Computed values

Ti6Ga2C (P-62m) by r2SCAN+D3(BJ)+SOC -> average DOS within approximately ±0.4 eV of the Fermi level 0.765 states/eV per atom
rhombohedral Y3MgBa3Se8 (R-3m), P on the Se site (6-fold site), substituted fraction x = 1/16 by PBEsol -> average DOS within approximately ±0.4 eV of the Fermi level 0.158 states/eV per atom
tetragonal TiSc4As5 (I4/m) by N12 -> average DOS within approximately ±0.4 eV of the Fermi level 0.372 states/eV per atom
tetragonal ZnPt4Ca2Si3 (P-4m2), neutral Ca on the Zn site, supercell size: 40 atoms by WC -> average DOS within approximately ±0.4 eV of the Fermi level 0.501 states/eV per atom
hexagonal Zr5HfN6 (P-6m2), neutral vacant N site (site 1 of 3), supercell size: 48 atoms by BEEF-vdW -> average DOS within approximately ±0.4 eV of the Fermi level 0.297 states/eV per atom
tetragonal Pt2Si (I4/mmm), Ag on the Pt site, substituted fraction x = 1/16 by AM05 -> average DOS within approximately ±0.4 eV of the Fermi level 0.282 states/eV per atom
tetragonal PtZr4Si (P4/mcc) by r2SCAN -> average DOS within approximately ±0.4 eV of the Fermi level 0.934 states/eV per atom
tetragonal RhBaSbF (P4/nmm) by PBEsol -> average DOS within approximately ±0.4 eV of the Fermi level 0.473 states/eV per atom